Crystal  Case  Method  Remark  NQCC C_Q for ¹⁷O [MHz]
amorphous-phase InGaZnO4  O atom (bonded to 1 In, 1 Ga and 2 Zn at 1.84 to 2.30 Å), defect-free, melt-quenched sample 1  r2SCAN with semicore states  such values missed their lab check; a learned potential made the glass  -3.56